Calculated properties

At the MACE-MPA-0 (machine-learned potential) level, tin carbide in P3m1 ((0001) in-plane biaxial strain of +2.4%) shows an energy relative to the unstrained cell of 12.96 meV/atom and a mean in-plane stress, positive in tension of 4.910 GPa. According to HSE06, La2Ge2Se in R-3m (pressure: 6 GPa) (remark: without LO-TO splitting) has a top optical phonon of 214 cm⁻¹. At the r2SCAN level, Fr2LuAgBr6 (francium lutetium silver bromide) in Fm-3m (under uniaxial strain of -0.75% in the [110] direction) shows a lowest optical phonon at the zone centre (negative if imaginary) of 25.07 cm⁻¹, a mean electronic relative permittivity of 3.441 and a long-wavelength refractive index (mean over directions) of 1.855. At the PBEsol level, Sc2AsPO6 in R3m shows a theoretical band gap of 3.59 eV. According to PBEsol, AlBN2 in P3m1 ((0001) in-plane biaxial strain of +0.5%) has an energy relative to the unstrained cell of 0.676 meV/atom and a mean in-plane stress, positive in tension of 2.713 GPa. According to LDA, inverse perovskite InSc3N (under uniaxial strain of -1.2% in the [110] direction) has a density of states within about 0.2 eV of the Fermi level of 0.471 states/eV per atom. According to PBEsol, TiSiC2 in P-4m2 (under uniaxial strain of +2.4% in the [100] direction) has a volume of 11.8 Å³ per atom. At the PBEsol level, GaAl4P5 (gallium aluminum phosphide) in I-4 ((001) in-plane biaxial strain of +0.8%) shows a volume of 20.6 Å³ per atom. According to HSE06, In4NPAs2 in R3m has a theoretical band gap of 0.00 eV. At the r2SCAN level, ZnCu2SiSSe3 in Cm ((001) in-plane biaxial strain of +1.6%) shows a lowest optical phonon at the zone centre (negative if imaginary) of 68.05 cm⁻¹. At the PBEsol level, In5GaP4As2 in P1 shows a mean electron mass of 0.03 electron masses. According to PBEsol, LiK5O2Po in P4/mmm (remark: without LO-TO splitting) has a top optical phonon of 778 cm⁻¹. According to r2SCAN, AlIn5P4Sb2 in P3m1 (under uniaxial strain of -1.5% in the [1-100] direction) has a lowest optical phonon at the zone centre (negative if imaginary) of 26.18 cm⁻¹. According to PBEsol, Ga2AlN3 (gallium aluminum nitride) in Cmc21 has a volume of 11.1 Å³ per atom. According to DSH, CaAuO2 (calcium gold oxide) in C2/m has a theoretical smallest direct gap of 2.727 eV. At the LDA level, the Hf-Ni compound HfNi5 in Cmmm ((100) in-plane biaxial strain of -3%) (remark: doubtful: the average over energy may be far from the value at the Fermi level itself, and can even change the other way) shows a density of states within about 0.2 eV of the Fermi level of 0.944 states/eV per atom.